Calculated properties

Formula  Method  Band offset VBM(Zr3GeO8) − VBM(BaNiO3) [eV]  Band offset CBM(Zr3GeO8) − CBM(BaNiO3) [eV]
tetragonal Zr3GeO8(101)/hexagonal BaNiO3(10-10)  r2SCAN+rVV10 with HSE06 band edges  0.548  3.07